Relaxed structures from a DFT study of Al(CH2CHCH2)(C2H5) adsorbed on Al-terminated Ni2Al3(10-11)

They can include metastable forms and reference structures, such as a clean host or a free molecule. Learned potentials proposed many of the starting structures, and made any amorphous part.

A slab (Al61C5H10Ni30), relaxed in rev-vdW-DF2 with the first 50 atoms held:
106
Lattice="11.7163 0 0 -5.5533 10.3166 0 0 0 27.5" pbc="T T F"
Al 5.361 1.13 6
Al 1.908 3.193 6
Al -1.546 5.256 6
Al 6.716 7.32 6
Al 3.262 9.383 6
Al 2.685 0.572 6.108
Al 8.154 1.882 6.054
Al -0.769 2.635 6.108
Al 4.7 3.946 6.054
Al 7.493 4.698 6.108
Al 1.246 6.009 6.054
Al 4.039 6.762 6.108
Al -2.208 8.072 6.054
Al 0.585 8.825 6.108
Al 6.055 10.136 6.054
Ni 9.837 0.777 7.418
Ni 6.383 2.841 7.418
Ni 2.929 4.904 7.418
Ni -0.524 6.967 7.418
Ni -3.978 9.031 7.418
Ni 7.162 0.221 7.528
Ni 3.708 2.284 7.528
Ni 0.254 4.348 7.528
Ni -3.2 6.411 7.528
Ni 5.063 8.474 7.528
Al 2.598 0.427 8.839
Al -0.856 2.49 8.839
Al 7.407 4.553 8.839
Al 3.953 6.617 8.839
Al 0.499 8.68 8.839
Al 5.391 1.179 8.892
Al 8.184 1.932 8.946
Al 1.937 3.243 8.892
Al 4.73 3.995 8.946
Al -1.517 5.306 8.892
Al 1.276 6.059 8.946
Al 6.746 7.369 8.892
Al -2.178 8.122 8.946
Al 3.292 9.433 8.892
Al 6.085 10.185 8.946
Ni 7.074 0.074 10.257
Ni 3.62 2.138 10.257
Ni 0.166 4.201 10.257
Ni -3.287 6.264 10.257
Ni 4.975 8.328 10.257
Ni 0.945 1.582 10.366
Ni 9.207 3.645 10.366
Ni 5.753 5.708 10.366
Ni 2.299 7.771 10.366
Ni -1.155 9.835 10.366
Al 8.091 1.808 11.649
Al 4.633 3.889 11.625
Al -2.225 7.985 11.626
Al 6.02 10.045 11.649
Al 2.621 0.428 11.707
Al -0.832 2.53 11.709
Al 7.397 4.574 11.707
Al 1.188 5.912 11.65
Al 3.332 9.501 11.691
Al 5.394 1.242 11.761
Al 1.956 3.271 11.792
Al -1.5 5.334 11.796
Al 3.997 6.676 11.773
Al 6.8 7.402 11.761
Al 0.529 8.746 11.773
Ni 2.198 7.602 13.13
Ni 9.894 0.872 13.213
Ni 0.843 1.399 13.175
Ni 9.095 3.47 13.175
Ni 2.969 4.98 13.19
Ni -0.477 7.035 13.193
Ni 6.439 2.921 13.264
Ni 5.607 5.52 13.267
Ni -3.933 9.117 13.265
Ni -1.251 9.617 13.267
Al 3.254 9.369 14.327
Al 2.76 0.681 14.436
Al 5.461 1.024 14.443
Al 8.037 1.64 14.445
Al 4.489 3.594 14.362
Al 7.552 4.816 14.435
Al 6.575 7.357 14.443
Al -2.417 7.72 14.364
Al 5.897 9.918 14.445
Al -0.762 2.647 14.471
Al 1.87 3.204 14.532
Al -1.522 5.228 14.546
Al 1.189 5.91 14.52
Al 3.9 6.684 14.719
Al 0.584 8.666 14.717
Al 0.282 4.386 16.39
C 1.491 6.423 16.605
C 3.04 6.458 16.571
C 0.793 7.806 16.569
H 3.434 5.511 16.983
H -0.227 7.709 16.984
H 3.392 7.268 17.239
H 1.343 8.499 17.234
H 1.203 5.946 17.567
H -0.029 1.608 17.814
H 10.085 2.365 17.834
C -0.642 2.37 18.321
C 0.014 3.756 18.256
H 0.996 3.739 18.762
H -0.599 4.498 18.796
H -0.791 2.03 19.359

A slab (Al61C5H10Ni30), relaxed in rev-vdW-DF2 with the first 50 atoms held:
106
Lattice="11.7163 0 0 -5.5533 10.3166 0 0 0 27.5" pbc="T T F"
Al 5.361 1.13 6
Al 1.908 3.193 6
Al -1.546 5.256 6
Al 6.716 7.32 6
Al 3.262 9.383 6
Al 2.685 0.572 6.108
Al 8.154 1.882 6.054
Al -0.769 2.635 6.108
Al 4.7 3.946 6.054
Al 7.493 4.698 6.108
Al 1.246 6.009 6.054
Al 4.039 6.762 6.108
Al -2.208 8.072 6.054
Al 0.585 8.825 6.108
Al 6.055 10.136 6.054
Ni 9.837 0.777 7.418
Ni 6.383 2.841 7.418
Ni 2.929 4.904 7.418
Ni -0.524 6.967 7.418
Ni -3.978 9.031 7.418
Ni 7.162 0.221 7.528
Ni 3.708 2.284 7.528
Ni 0.254 4.348 7.528
Ni -3.2 6.411 7.528
Ni 5.063 8.474 7.528
Al 2.598 0.427 8.839
Al -0.856 2.49 8.839
Al 7.407 4.553 8.839
Al 3.953 6.617 8.839
Al 0.499 8.68 8.839
Al 5.391 1.179 8.892
Al 8.184 1.932 8.946
Al 1.937 3.243 8.892
Al 4.73 3.995 8.946
Al -1.517 5.306 8.892
Al 1.276 6.059 8.946
Al 6.746 7.369 8.892
Al -2.178 8.122 8.946
Al 3.292 9.433 8.892
Al 6.085 10.185 8.946
Ni 7.074 0.074 10.257
Ni 3.62 2.138 10.257
Ni 0.166 4.201 10.257
Ni -3.287 6.264 10.257
Ni 4.975 8.328 10.257
Ni 0.945 1.582 10.366
Ni 9.207 3.645 10.366
Ni 5.753 5.708 10.366
Ni 2.299 7.771 10.366
Ni -1.155 9.835 10.366
Al 8.091 1.808 11.649
Al 4.633 3.889 11.625
Al -2.225 7.985 11.626
Al 6.02 10.045 11.649
Al 2.621 0.428 11.707
Al -0.832 2.53 11.709
Al 7.397 4.575 11.707
Al 1.188 5.912 11.65
Al 3.333 9.501 11.691
Al 5.394 1.242 11.761
Al 1.955 3.271 11.793
Al -1.5 5.334 11.795
Al 3.997 6.676 11.773
Al 6.8 7.402 11.761
Al 0.529 8.746 11.773
Ni 2.198 7.602 13.13
Ni 9.894 0.872 13.213
Ni 0.844 1.4 13.175
Ni 9.095 3.47 13.175
Ni 2.968 4.979 13.19
Ni -0.476 7.035 13.192
Ni 6.439 2.921 13.264
Ni 5.607 5.52 13.267
Ni -3.933 9.117 13.265
Ni -1.251 9.617 13.267
Al 3.254 9.369 14.327
Al 2.76 0.68 14.436
Al 5.461 1.024 14.443
Al 8.037 1.64 14.445
Al 4.49 3.594 14.362
Al 7.553 4.816 14.435
Al 6.575 7.357 14.443
Al -2.417 7.72 14.363
Al 5.897 9.918 14.445
Al -0.762 2.647 14.471
Al 1.87 3.204 14.535
Al -1.521 5.228 14.544
Al 1.189 5.911 14.52
Al 3.9 6.684 14.718
Al 0.584 8.666 14.717
Al 0.281 4.387 16.39
C 1.492 6.423 16.606
C 3.042 6.459 16.57
C 0.793 7.806 16.569
H 3.436 5.513 16.983
H -0.227 7.707 16.984
H 3.393 7.269 17.238
H 1.343 8.498 17.235
H 1.206 5.946 17.567
H -0.154 1.631 17.819
H 9.994 2.457 17.833
C -0.735 2.421 18.324
C -0.02 3.777 18.258
H 0.958 3.72 18.768
H -0.604 4.546 18.791
H -0.9 2.089 19.362

A slab (Al61C5H10Ni30), relaxed in rev-vdW-DF2 with the first 50 atoms held:
106
Lattice="11.7163 0 0 -5.5533 10.3166 0 0 0 27.5" pbc="T T F"
Al 5.361 1.13 6
Al 1.908 3.193 6
Al -1.546 5.256 6
Al 6.716 7.32 6
Al 3.262 9.383 6
Al 2.685 0.572 6.107
Al 8.154 1.882 6.054
Al -0.769 2.635 6.107
Al 4.7 3.946 6.054
Al 7.493 4.698 6.107
Al 1.246 6.009 6.054
Al 4.039 6.762 6.107
Al -2.208 8.072 6.054
Al 0.585 8.825 6.107
Al 6.055 10.136 6.054
Ni 9.837 0.777 7.418
Ni 6.383 2.841 7.418
Ni 2.929 4.904 7.418
Ni -0.524 6.967 7.418
Ni -3.978 9.031 7.418
Ni 7.162 0.221 7.528
Ni 3.708 2.284 7.528
Ni 0.254 4.348 7.528
Ni -3.2 6.411 7.528
Ni 5.063 8.474 7.528
Al 2.598 0.427 8.839
Al -0.856 2.49 8.839
Al 7.407 4.553 8.839
Al 3.953 6.617 8.839
Al 0.499 8.68 8.839
Al 5.391 1.179 8.892
Al 8.184 1.932 8.946
Al 1.937 3.243 8.892
Al 4.73 3.995 8.946
Al -1.517 5.306 8.892
Al 1.276 6.059 8.946
Al 6.746 7.369 8.892
Al -2.178 8.122 8.946
Al 3.292 9.433 8.892
Al 6.085 10.185 8.946
Ni 7.074 0.074 10.257
Ni 3.62 2.138 10.257
Ni 0.166 4.201 10.257
Ni -3.287 6.264 10.257
Ni 4.975 8.328 10.257
Ni 0.945 1.582 10.366
Ni 9.207 3.645 10.366
Ni 5.753 5.708 10.366
Ni 2.299 7.771 10.366
Ni -1.155 9.835 10.366
Al 8.091 1.809 11.649
Al 4.633 3.889 11.626
Al -2.224 7.985 11.627
Al 6.02 10.045 11.649
Al 2.621 0.429 11.706
Al -0.829 2.534 11.714
Al 7.398 4.575 11.707
Al 1.187 5.911 11.653
Al 3.332 9.501 11.689
Al 5.394 1.243 11.761
Al 1.957 3.271 11.79
Al -1.501 5.335 11.797
Al 3.996 6.676 11.772
Al 6.801 7.402 11.761
Al 0.529 8.745 11.774
Ni 2.197 7.6 13.13
Ni 9.892 0.871 13.209
Ni 0.843 1.399 13.174
Ni 9.096 3.469 13.176
Ni 2.968 4.982 13.189
Ni -0.475 7.035 13.195
Ni 6.437 2.923 13.264
Ni 5.608 5.521 13.265
Ni -3.932 9.118 13.264
Ni -1.251 9.619 13.266
Al 3.254 9.368 14.323
Al 2.76 0.685 14.434
Al 5.459 1.027 14.443
Al 8.035 1.639 14.444
Al 4.486 3.596 14.363
Al 7.552 4.815 14.434
Al 6.579 7.358 14.441
Al -2.414 7.723 14.364
Al 5.897 9.917 14.445
Al -0.769 2.635 14.486
Al 1.862 3.209 14.527
Al -1.522 5.228 14.547
Al 1.19 5.91 14.534
Al 3.904 6.687 14.715
Al 0.583 8.671 14.715
Al 0.254 4.371 16.392
C 1.505 6.443 16.604
C 3.053 6.476 16.57
C 0.806 7.825 16.571
H 3.446 5.531 16.987
H -0.21 7.728 16.995
H 3.408 7.289 17.232
H 1.361 8.521 17.229
H 1.211 5.956 17.555
H -0.562 2.909 18.284
C 0.094 3.797 18.287
H 1.971 2.673 18.442
H -0.453 4.574 18.85
C 1.429 3.471 18.974
H 2.098 4.346 19.007
H 1.286 3.137 20.014

A slab (Al61C5H10Ni30), relaxed in rev-vdW-DF2 with the first 50 atoms held:
106
Lattice="11.7163 0 0 -5.5533 10.3166 0 0 0 27.5" pbc="T T F"
Al 5.361 1.13 6
Al 1.908 3.193 6
Al -1.546 5.256 6
Al 6.716 7.32 6
Al 3.262 9.383 6
Al 2.685 0.572 6.108
Al 8.154 1.882 6.054
Al -0.769 2.635 6.108
Al 4.7 3.946 6.054
Al 7.493 4.698 6.108
Al 1.246 6.009 6.054
Al 4.039 6.762 6.108
Al -2.208 8.072 6.054
Al 0.585 8.825 6.108
Al 6.055 10.136 6.054
Ni 9.837 0.777 7.418
Ni 6.383 2.841 7.418
Ni 2.929 4.904 7.418
Ni -0.524 6.967 7.418
Ni -3.978 9.031 7.418
Ni 7.162 0.221 7.528
Ni 3.708 2.284 7.528
Ni 0.254 4.348 7.528
Ni -3.2 6.411 7.528
Ni 5.063 8.474 7.528
Al 2.598 0.427 8.839
Al -0.856 2.49 8.839
Al 7.407 4.553 8.839
Al 3.953 6.617 8.839
Al 0.499 8.68 8.839
Al 5.391 1.179 8.892
Al 8.184 1.932 8.946
Al 1.937 3.243 8.892
Al 4.73 3.995 8.946
Al -1.517 5.306 8.892
Al 1.276 6.059 8.946
Al 6.746 7.369 8.892
Al -2.178 8.122 8.946
Al 3.292 9.433 8.892
Al 6.085 10.185 8.946
Ni 7.074 0.074 10.257
Ni 3.62 2.138 10.257
Ni 0.166 4.201 10.257
Ni -3.287 6.264 10.257
Ni 4.975 8.328 10.257
Ni 0.945 1.582 10.366
Ni 9.207 3.645 10.366
Ni 5.753 5.708 10.366
Ni 2.299 7.771 10.366
Ni -1.155 9.835 10.366
Al 8.133 1.792 11.636
Al 4.65 3.862 11.639
Al 1.195 5.932 11.632
Al -2.27 8.012 11.647
Al 5.44 1.225 11.743
Al 7.419 4.571 11.691
Al 3.981 6.667 11.719
Al 6.786 7.411 11.745
Al 0.499 8.709 11.715
Al 5.999 10.035 11.708
Al 2.631 0.488 11.788
Al -0.811 2.542 11.776
Al 1.955 3.286 11.767
Al -1.499 5.364 11.754
Al 3.31 9.481 11.752
Ni 0.846 1.391 13.197
Ni 6.461 2.933 13.246
Ni 9.094 3.467 13.172
Ni 2.996 5.008 13.208
Ni 5.644 5.523 13.18
Ni 2.18 7.588 13.182
Ni -1.285 9.657 13.241
Ni 9.911 0.83 13.266
Ni -0.477 7.059 13.271
Ni -3.966 9.129 13.265
Al 5.319 1.151 14.413
Al 7.998 1.573 14.401
Al 1.923 3.174 14.437
Al 4.544 3.69 14.418
Al 7.55 4.817 14.425
Al -1.526 5.214 14.448
Al 1.111 5.732 14.41
Al 6.613 7.373 14.408
Al -2.423 7.768 14.402
Al 3.338 9.318 14.427
Al 4.041 6.77 14.502
Al 0.645 8.922 14.46
Al -0.832 2.618 14.611
Al 2.645 0.503 14.724
Al 5.994 10.075 14.775
C 2.484 0.454 16.747
Al 0.608 2.796 16.812
C 6.192 10.205 16.789
H -2.854 9.711 17.022
H 1.276 5.971 17.112
H 6.445 9.171 17.116
H 10.755 0.12 17.22
H 3.291 1.064 17.186
C 1.106 0.866 17.256
H -0.474 5.836 17.392
C 0.512 5.65 17.85
C 0.691 4.182 18.238
H 1.118 0.922 18.37
H 1.666 4.041 18.741
H 0.607 6.337 18.707
H -0.066 3.903 18.995
